Calculated properties

At the r2SCAN+U level, MgVF5 (P21/c, No. 14) shows an electrons per atom (filled shells, V 3d) of 2.9, a band centre from the valence band top (filled shells, V 3d) of -2.34 eV, an electrons per atom (filled shells, F 2p) of 5.7 and a band centre from the valence band top (filled shells, F 2p) of -4.84 eV.